DFT results

We ran ωB97M-V/SMD//B3LYP-D4 with no outer waters on the aqueous species Sr(SO4)(OH)(H2O)5⁻ (capped trigonal prismatic, singlet, ligand bound by 1 sulfuryl O; ligand, in any protonation state: sulfate) and found that its E(HOMO) is -9.763 eV, its LUMO energy (may be a diffuse state) is 0.469 eV, its gas-to-solution transfer energy (continuum solvent model) is -421.1 kJ/mol and its molecular dipole moment referenced to the center of mass is 20.97 D. We ran ωB97M-V/SMD//B3LYP-D4 with no outer waters on aqueous [Te(PO4)(OH)5]²⁻ (octahedral, singlet, ligand bound by 1 phosphoryl O; ligand, in any protonation state: phosphate) and found that its E(HOMO) is -9.342 eV, its LUMO energy (may be a diffuse state) is -0.184 eV, its gas-to-solution transfer energy (continuum solvent model) is -901.3 kJ/mol and its molecular dipole moment referenced to the center of mass is 21.80 D. When aqueous-phase [Mn(NH3)5(H2O)]3+ (octahedral coordination, spin multiplicity 5) is calculated with ωB97M-V/SMD//B3LYP-D4 with no outer waters, the E(HOMO) is -10.286 eV, the LUMO energy (may be a diffuse state) is -1.697 eV, the gas-to-solution transfer energy (continuum solvent model) is -1821.0 kJ/mol and the molecular dipole moment referenced to the center of mass is 1.53 D. We ran ωB97M-V/SMD//B3LYP-D4 with no outer waters on aqueous [Zr(C3H3O4)(OH)(H2O)4]²⁺ (pentagonal bipyramidal, singlet, ligand bound by 2 carboxyl O, protonated at carboxyl O; ligand, in any protonation state: malonate) and found that its E(HOMO) is -10.788 eV, its LUMO energy (may be a diffuse state) is 0.357 eV, its gas-to-solution transfer energy (continuum solvent model) is -978.3 kJ/mol and its molecular dipole moment referenced to the center of mass is 21.74 D. We ran ωB97M-V/SMD//B3LYP-D4 with no outer waters on [RuO(C2O4)(H2O)3]⁰(aq) (octahedral, triplet, ligand bound by 2 carboxyl O; ligand, in any protonation state: oxalate) and found that its E(HOMO) is -9.359 eV, its LUMO energy (may be a diffuse state) is -0.484 eV, its gas-to-solution transfer energy (continuum solvent model) is -264.1 kJ/mol and its molecular dipole moment is 22.12 D. We ran ωB97M-V/SMD//B3LYP-D4 with no outer waters on [Ce(C2H7O7P2)(H2O)6]²⁺(aq) (square antiprismatic, doublet, ligand bound by 2 phosphoryl O, protonated at alcohol O and phosphoryl O ×3; ligand, in any protonation state: 1-hydroxyethane-1,1-diphosphonate) and found that its E(HOMO) is -9.085 eV, its LUMO energy (may be a diffuse state) is 0.273 eV, its gas-to-solution transfer energy (continuum solvent model) is -919.2 kJ/mol and its molecular dipole moment referenced to the center of mass is 22.35 D. We ran ωB97M-V/SMD//B3LYP-D4 with no outer waters on [Cu(C2H8N2)3]²⁺(aq) (octahedral, doublet, ligand bound by 6 amine N; ligand, in any protonation state: ethylenediamine) and found that its E(HOMO) is -8.735 eV, its LUMO energy (may be a diffuse state) is 0.226 eV, its gas-to-solution transfer energy (continuum solvent model) is -733.7 kJ/mol and its molecular dipole moment referenced to the center of mass is 0.37 D.